Simulation summary

Ga$_3$PSb$_2$ in No. 146 | r2SCAN meta-GGA | lattice parameter along the a axis: 7.203 Å | lattice parameter c: 20.62 Å
InMnRh$_2$ in No. 123, at a (001) biaxial strain of -1% | PBEsol+DMFT | maximum dynamically screened moment of a d shell in the paramagnetic state: 3.890 Bohr magnetons | largest equal-time local magnetic moment of any d shell: 4.008 Bohr magnetons
AgCNO in No. 63, Cr substituting for Ag, 1 of 8 replaced | rVV10 (remark: doubtful: the moment doesn't fit the electron count, so bands are partly filled on this k-mesh) | net spin magnetic moment per cell: 4.264 Bohr magnetons | highest spin moment of any atom: 3.272 Bohr magnetons
AsBSi$_2$ (110) surface in No. 122, d$_{slab}$ = 9.0 Å | DFT (PBEsol) | electron work function: 4.6 eV